tetragonal Li₂GaAlS₄ in #82 was studied in r²SCAN shifted to the HSE06 gap, where its refractive index at 589 nm (across c) equals 2.15 and its refractive index at 589 nm (along c) equals 2.17.

orthorhombic Ba₂VS₃F₂ in #62 was studied in r²SCAN shifted to the HSE06 gap, where its refractive index at 589 nm (along a) equals 2.28, its refractive index at 589 nm (along b) equals 2.34 and its refractive index at 589 nm (along c) equals 2.17.

Ca8P5Br in I-4 was studied in r²SCAN shifted to the HSE06 gap, where its refractive index at 589 nm (across c) equals 3.02 and its refractive index at 589 nm (along c) equals 3.08.

tetragonal CsGe in #142 was studied in r²SCAN shifted to the HSE06 gap, where its refractive index at 589 nm (across c) equals 3.72 and its refractive index at 589 nm (along c) equals 3.45.

orthorhombic Rb₂PdS₂ in #71 was studied in r²SCAN+rVV10 shifted to the HSE06 gap, where its refractive index at 589 nm (along a) equals 2.81, its refractive index at 589 nm (along b) equals 2.39 and its refractive index at 589 nm (along c) equals 2.00.

Within r²SCAN+U shifted to the HSE06 gap, triclinic Mn₅OF₁₁ in #1 is found to have a refractive index at 589 nm (at 51° from c) of 1.47, a refractive index at 589 nm (at 17° from b) of 2.18 and a refractive index at 589 nm (at 39° from a) of 2.56.

Within r²SCAN shifted to the HSE06 gap, tetragonal LiLaOTe in #129 is found to have a refractive index at 589 nm (across c) of 2.57 and a refractive index at 589 nm (along c) of 2.48.

In the lab, MnHAsO4·H2O (P21) shows a refractive index of 1.639 (krautite, at 589 nm, middle principal value). Within r²SCAN+U+rVV10 shifted to the HSE06 gap, krautite (MnHAsO₄·H₂O) is found to have a refractive index at 589 nm (along b) of 1.68, a refractive index at 589 nm (at 18° from c) of 1.68 and a refractive index at 589 nm (at 11° from a) of 1.72.